r2SCAN meta-GGA gives WPd₁₂Ga₃ [P4/mmm] a real part of the relative permittivity at 633 nm of -6.0 and an ε_2 at 633 nm of 35.
r2SCAN+U gives UNbO5 [P2221] a formation energy per atom of -3.25 eV per atom.
r2SCAN meta-GGA predicts that LaRuIrGe2 [I-4m2] has a (ρλ)_max (worst transport axis) of 25.8 ×10⁻¹⁶ Ω m².
r2SCAN meta-GGA predicts that Sr₂RhPt₃In₄ [P4̄m2] has an elastic constant C11 of 110 GPa, an elastic constant C12 of 68.9 GPa, an elastic constant C13 of 85.6 GPa, an elastic constant C33 of 127 GPa, an elastic constant C44 of 16.2 GPa and an elastic constant C66 of 24.3 GPa.